Calculated properties

- WTa [Cmmm]: DFT-r2SCAN mean ε2 of the transitions between bands from 800 to 2500 nm 20.0, mean absorption of a small sphere in water from 700 to 1350 nm 5.2 μm² per μm³, mean absorption of a small sphere in water from 400 to 700 nm 12.4 μm² per μm³
- Mg3SeS2 [P-3m1]: r²SCAN+rVV10 calculated band gap 2.7 eV
- La4GeAsTe2 [R-3m]: DFT-r2SCAN volume 32 Å³/atom
- o-HfO2 [Pca21]: DFT-r2SCAN density 10.47 g/cm³, energy above competing phases 20 meV/atom, cohesive energy 7.80 eV/atom [observed: HfO2 (phase not stated): density = 10.2 g/cm³, cohesive energy = 7.815 eV per atom (heats of formation)]
- Sr2Hf7O16 [R-3], temperature: 300, grain: 20, mass of: Sr, mass: 40.1: Boltzmann equation in the hybrid HSE06, with Sr's mass set to 40.1 share of the lattice thermal conductivity that is tunnelling between modes at 300 K by the Boltzmann equation in HSE06, with one element's mass changed 11.28 %, share of the heat-carrying phonons' scattering that is by four-phonon collisions at 300 K by the Boltzmann equation in HSE06, with one element's mass changed 4.8 %, free path beyond which half of the heat is carried at 300 K by the Boltzmann equation in HSE06, with one element's mass changed 41.1 nm, lattice thermal conductivity along a at 300 K by the Boltzmann equation in HSE06, with one element's mass changed 5.03 W/(m K), lattice thermal conductivity along b at 300 K by the Boltzmann equation in HSE06, with one element's mass changed 5.03 W/(m K), lattice thermal conductivity along c at 300 K by the Boltzmann equation in HSE06, with one element's mass changed 5.73 W/(m K)
- ScV2O6 [P21]: r²SCAN+U volume 11 Å³/atom
- Al2Ca3O6 [I4/mmm]: r²SCAN+rVV10 with independent particles and HSE06's gap Abbe number 51.1, spread of the onset of absorption between polarisations 0.54 eV, electronic permittivity by independent particles 3.20, limiting solar efficiency of a film 500 nm thick 0.0 %, absorption coefficient at 589 nm 0.00 per μm
- TiMnCaSrO6 [Pma2]: r²SCAN+U calculated least direct gap 1.03 eV
- InPtCa [Pnma]: DFT-r2SCAN formation energy -0.9 eV/atom
- ordered CsTe0.5Se1.5 [P21/c]: r²SCAN+rVV10 formation energy -0.9 eV/atom
- ordered MgGe0.5Si0.5P2 [I-4]: r²SCAN, quasi-harmonic to first order thermal expansion along c at 300 K by r2SCAN -2.9 10⁻⁶/K
- VTe2 [P-3m1]: r²SCAN, for the best-conducting or the mean polarisation (remark: above a zero of ε1 at 0.30 eV that is too damped to count) energy of the lowest plasmon for the best-conducting or the mean polarisation 18.08 eV
- antiperovskite SnCa3O: DFT-HSE06 calculated band gap 0.4 eV
- KGdCuO3 [C2/m]: r²SCAN+U calculated height of the onset of absorption above the band gap 0.01 eV, birefringence at 589 nm 0.360, refractive index at 589 nm 1.83
- SnMnLi2Se4 [I-4]: DFT-r2SCAN (remark: without LO-TO splitting) highest zone-center phonon 338 cm-1
- Os3Mn [P63/mmc]: DFT-r2SCAN formation energy 0.0 eV/atom